DFT results

Compound; Symmetry; Case; Functional; Remark; Result
anatase (titanium(IV) oxide); -; Mn on the Ti site (Mn_Ti), charge 0, spin 3/2, about D2d symmetry, nucleus: Ti with 6 O at 1.91 to 1.99 Å, 3.02 Å from the atom with the most spin, mean of 4 alike; PBEsol on HSE06 geometries; hardly checked against measurements for such a metal; "isotropic hyperfine parameter a for ⁴⁷Ti -1.49 MHz; axial component of the ⁴⁷Ti hyperfine tensor, (A∥ − a_iso)/2 -0.26 MHz"
tetragonal strontium titanium oxide; I4/mcm, #140; Au on the Ti site (Au_Ti), charge 0, spin 1/2, about C1 symmetry, nucleus: Ti with 6 O at 1.83 to 2.02 Å, 3.95 Å from the atom with the most spin; DD-PBE0 on HSE06 geometries; "hardly checked against measurements for such a metal; this charge is never the stable one; some of the distortion may be the host's own"; "isotropic hyperfine parameter a for ⁴⁷Ti -12.4 MHz; axial component of the ⁴⁷Ti hyperfine tensor, (A∥ − a_iso)/2 -2.30 MHz"
monoclinic gallia; -; vacancy–Ti defect pair (V_Ga–Ti_Ga), charge +1, spin 1/2, on the Ga site with 4 O at a mean 1.84 Å and the Ga site with 4 O at a mean 1.84 Å, about C2 symmetry, nucleus: Ti with 6 O at 1.86 to 2.05 Å, part of the defect, 3.67 Å from the atom with the most spin; PBEsol on HSE06 geometries; "transition-metal guests' couplings missed their lab check; the ground state is unsure; may be spin-contaminated"; "isotropic hyperfine parameter a for ⁴⁷Ti -2.92 MHz; axial component of the ⁴⁷Ti hyperfine tensor, (A∥ − a_iso)/2 0.18 MHz"
wurtzite aluminium nitride; -; Ti–C defect pair (Ti_Al–C_N), charge +1, spin 1/2, about C3v symmetry, nucleus: Ti with 3 N at 1.92 Å and 1 C at 1.97 Å, part of the defect, 1.97 Å from the atom with the most spin; PBEsol on HSE06 geometries; "transition-metal guests' couplings missed their lab check; much of the isotropic part may be the PAW potential's error; the orbital term is left out, and may be large"; isotropic hyperfine parameter a for ⁴⁷Ti -77.5 MHz